Simulation summary

formula; symmetry; method; result
NbFe₄Si₂; P4₂/mnm; r2SCAN; "resistivity times mean free path along worst axis 17.8 ×10⁻¹⁶ Ω m²; spin polarisation of current 27 %"
Li2Bi(CO3)(PO4); P21; r²SCAN shifted to the HSE06 gap; "refractive index at long wavelengths 1.77; electronic permittivity 3.12; refractive index at 589 nm 1.80; birefringence at long wavelengths 0.096; birefringence at 589 nm 0.104; Abbe number 34"
La₇C₂Bi₃; Cmmm; r²SCAN+rVV10; "unscreened plasma energy of free electrons 2.91 eV; least unscreened plasma energy over polarisations 1.29 eV; lowest plasmon 7.98 eV; sunlight absorbed by an opaque piece 55 %; daylight through a 10 nm film 33 %; width of hyperbolic range 0.00 eV"
PdBr3F; C2/m; r2SCAN; "electrons per atom (filled shells, Pd 4d) 8.5; band centre from the Fermi level (filled shells, Pd 4d) -3.15 eV; electrons per atom (filled shells, Br 4p) 5.0; band centre from the Fermi level (filled shells, Br 4p) -2.90 eV; electrons per atom (filled shells, F 2p) 5.6; band centre from the Fermi level (filled shells, F 2p) -3.32 eV"
Fe₅Co₂; P1̄; r2SCAN; states at the Fermi level 0.36 per eV per atom
FePt₉Zn₂; P4/mmm; r2SCAN; "shear modulus 81.8 GPa; Young's modulus 220 GPa; Poisson ratio 0.35; density 18.3 g/cm³; hydrostatic bulk modulus 240 GPa; universal anisotropy index 0.45"
Ba₃MgRe₂O₉; P3̄m1; r2SCAN; "nearest neighbours (Re–O) 1.93 Å; nearest neighbours (Mg–O) 2.11 Å; nearest neighbours (Ba–O) 2.83 Å"
RuSb2O6; P42/mnm; r2SCAN; "electrons per atom (filled shells, O 2p) 4.9; band centre from the Fermi level (filled shells, O 2p) -5.79 eV"